Q: What does B2GP-PLYP-D3(BJ)//ωB97X-D3(BJ) give for the gas-phase dissociative electron attachment e⁻ + SiMe2F → SiMeF + CH3⁻ (remark: not checked against measurements)?
A: The thermochemical threshold energy at 0 K is 2.40 eV.

Q: What does B2GP-PLYP-D3(BJ)//ωB97X-D3(BJ) give for the process e⁻ + TaCl2(OH) → TaCl2⁻ + OH (DEA, gas phase) (remark: not checked against measurements; a ground state's spin is unsure)?
A: The thermochemical threshold energy at 0 K is 3.91 eV.

Task: estimate the r2SCAN-D4//ωB97X-D3(BJ) result for the gas-phase dissociative ionization e⁻ + MgCl(OMe) → Mg(OMe) + Cl⁺ + 2 e⁻ (remark: not checked against measurements).
Answer: thermochemical threshold energy at 0 K 17.75 eV

Q: What does ωB97M-V//ωB97X-D3(BJ) give for the reaction Co(PF3)3(g) + e⁻ → Co(PF3)2(g) + PF3⁺(g) + 2e⁻ (remark: not checked against measurements; the double hybrid and the other functionals disagree)?
A: The thermochemical threshold energy at 0 K is 12.83 eV.

Task: estimate the PBE0-D3(BJ)//ωB97X-D3(BJ) result for the gas-phase dissociative ionization e⁻ + TiCl3(OtBu) → TiCl3 + OtBu⁺ (rearranged) + 2 e⁻ (remark: not checked against measurements).
Answer: thermochemical threshold energy at 0 K 10.00 eV

Task: estimate the B2GP-PLYP-D3(BJ)//ωB97X-D3(BJ) result for the gas-phase EI fragmentation pathway AlI2 + e⁻ → AlI + I⁺ + 2e⁻ (remark: not checked against measurements).
Answer: thermochemical threshold energy at 0 K 11.97 eV

Task: estimate the ωB97M-V//ωB97X-D3(BJ) result for the gas-phase dissociative ionization e⁻ + TaO(OMe)2 → TaO(OMe)⁺ + OCH3 + 2 e⁻ (remark: not checked against measurements).
Answer: thermochemical threshold energy at 0 K 12.31 eV

Q: What does B2GP-PLYP-D3(BJ)//ωB97X-D3(BJ) give for dissociative electron attachment to gas-phase Al(OAc)3 forming OAc⁻ and Al(OAc)2 (remark: not checked against measurements)?
A: The thermochemical threshold energy at 0 K is 2.81 eV.

Q: What does PBE0-D3(BJ)//ωB97X-D3(BJ) give for the gas-phase dissociative electron attachment e⁻ + Co(CO)(NO)(SMe2) → Co(CO)(NO)⁻ + Me2S (remark: not checked against measurements)?
A: The thermochemical threshold energy at 0 K is -0.27 eV.

Task: estimate the B2GP-PLYP-D3(BJ)//ωB97X-D3(BJ) result for the gas-phase dissociative electron attachment e⁻ + RhO(OH)2 → RhO(OH) + OH⁻ (remark: not checked against measurements).
Answer: thermochemical threshold energy at 0 K 1.39 eV

Q: What does r2SCAN-D4//ωB97X-D3(BJ) give for the formation of the ZnF⁺/Br⁻ ion pair in electron collisions with free ZnFBr molecules (remark: not checked against measurements)?
A: The thermochemical threshold energy at 0 K is 10.18 eV.

Q: What does r2SCAN-D4//ωB97X-D3(BJ) give for the gas-phase dissociative electron attachment e⁻ + H2 → H⁻ + H (parent molecule: hydrogen) (remark: not checked against measurements)?
A: The thermochemical threshold energy at 0 K is 3.70 eV.

Q: What does B2GP-PLYP-D3(BJ)//ωB97X-D3(BJ) give for the loss of Cl⁻ from MoCl(OH) on gas-phase electron attachment to leave neutral Mo(OH) (remark: not checked against measurements)?
A: The thermochemical threshold energy at 0 K is 0.77 eV.

Task: estimate the ωB97M-V//ωB97X-D3(BJ) result for the process e⁻ + W(CO)2(PH3) → W(CO)(PH3)⁻ + CO (DEA, gas phase) (remark: not checked against measurements; spin-contaminated).
Answer: thermochemical threshold energy at 0 K 1.40 eV

Q: What does B2GP-PLYP-D3(BJ)//ωB97X-D3(BJ) give for the gas-phase dissociative ionization e⁻ + InH2(NEt2) → InH2⁺ + NEt2 + 2 e⁻ (remark: not checked against measurements)?
A: The thermochemical threshold energy at 0 K is 9.39 eV.

Q: What does CCSD(T)//ωB97X-D3(BJ) give for dissociative electron attachment to gas-phase Se(CF3)Cl forming CF3⁻ and SeCl (remark: not checked against measurements)?
A: The thermochemical threshold energy at 0 K is 0.76 eV.

Task: estimate the B2GP-PLYP-D3(BJ)//ωB97X-D3(BJ) result for the gas-phase dissociative ionization e⁻ + Mo(O)Et → MoO⁺ + C2H5 + 2 e⁻ (remark: not checked against measurements; a ground state's spin is unsure).
Answer: thermochemical threshold energy at 0 K 10.13 eV

Task: estimate the r2SCAN-D4//ωB97X-D3(BJ) result for the gas-phase ion-pair formation e⁻ + Zn(iBu) → Zn⁺ + iBu⁻ + e⁻ (remark: not checked against measurements).
Answer: thermochemical threshold energy at 0 K 10.10 eV

Q: What does B2GP-PLYP-D3(BJ)//ωB97X-D3(BJ) give for the gas-phase dissociative ionization e⁻ + SnMe3(SMe) → SnMe2(SMe) + CH3⁺ + 2 e⁻ (remark: not checked against measurements)?
A: The thermochemical threshold energy at 0 K is 12.59 eV.

Q: What does ωB97M-V//ωB97X-D3(BJ) give for the gas-phase ion-pair formation e⁻ + BF3(NHMe2) → BF2(NHMe2)⁺ + F⁻ + e⁻ (remark: not checked against measurements)?
A: The thermochemical threshold energy at 0 K is 8.92 eV.

Q: What does r2SCAN-D4//ωB97X-D3(BJ) give for the gas-phase dissociative ionization e⁻ + MeSH → SMe⁺ + H + 2 e⁻ (parent molecule: methanethiol) (remark: not checked against measurements)?
A: The thermochemical threshold energy at 0 K is 12.62 eV.

Q: What does ωB97M-V//ωB97X-D3(BJ) give for the formation of the Mn(CO)4⁺/Cl⁻ ion pair in electron collisions with free MnCl(CO)4 molecules (remark: not checked against measurements; far from the other functionals; a ground state's spin is unsure)?
A: The thermochemical threshold energy at 0 K is 6.92 eV.

Q: What does CCSD(T)//ωB97X-D3(BJ) give for the loss of H⁻ from ZnHF on gas-phase electron attachment to leave neutral ZnF (remark: not checked against measurements)?
A: The thermochemical threshold energy at 0 K is 2.76 eV.

Q: What does PBE0-D3(BJ)//ωB97X-D3(BJ) give for the gas-phase ion-pair formation e⁻ + SiH2(NMe2)2 → SiH2(NMe2)⁺ + NMe2⁻ + e⁻ (remark: not checked against measurements)?
A: The thermochemical threshold energy at 0 K is 9.72 eV.

Q: What does CCSD(T)//ωB97X-D3(BJ) give for the gas-phase DI process e⁻ + Bi(SiH3)2 → 2e⁻ + Bi(SiH3)⁺ + SiH3 (remark: not checked against measurements)?
A: The thermochemical threshold energy at 0 K is 9.44 eV.

Task: estimate the ωB97M-V//ωB97X-D3(BJ) result for the reaction Ir(SiH3)(CO)3(g) + e⁻ → Ir(CO)3(g) + SiH3⁺(g) + 2e⁻ (remark: not checked against measurements).
Answer: thermochemical threshold energy at 0 K 11.21 eV

Task: estimate the CCSD(T)//ωB97X-D3(BJ) result for the gas-phase dissociative ionization e⁻ + MoCl2Br3 → MoCl2Br2 + Br⁺ + 2 e⁻ (remark: not checked against measurements; some of this molecule's thresholds have a large triples correction).
Answer: thermochemical threshold energy at 0 K 12.93 eV

Q: What does B2GP-PLYP-D3(BJ)//ωB97X-D3(BJ) give for the gas-phase dissociative ionization e⁻ + VO(OiPr) → V(OiPr) + O⁺ + 2 e⁻ (remark: not checked against measurements)?
A: The thermochemical threshold energy at 0 K is 20.34 eV.

Task: estimate the PBE0-D3(BJ)//ωB97X-D3(BJ) result for the gas-phase EI fragmentation pathway HfOCl + e⁻ → HfCl + O⁺ + 2e⁻ (remark: not checked against measurements).
Answer: thermochemical threshold energy at 0 K 21.36 eV

Q: What does CCSD(T)//ωB97X-D3(BJ) give for the gas-phase dissociative ionization e⁻ + B(SiH3)Cl2 → B(SiH3)Cl + Cl⁺ + 2 e⁻ (remark: not checked against measurements)?
A: The thermochemical threshold energy at 0 K is 17.93 eV.

Q: What does ωB97M-V//ωB97X-D3(BJ) give for F atom loss on electron ionization of gaseous C6F14 leaving a rearranged CF3CFCF2CF2CF2CF3⁺ cation and 2 free electrons (parent molecule: perfluorohexane)?
A: The thermochemical threshold energy at 0 K is 14.22 eV.

Task: estimate the r2SCAN-D4//ωB97X-D3(BJ) result for the gas-phase dissociative ionization e⁻ + C2F5CH2OH → CF3CF2CHOH + H⁺ + 2 e⁻ (parent molecule: 2,2,3,3,3-pentafluoro-1-propanol).
Answer: thermochemical threshold energy at 0 K 17.37 eV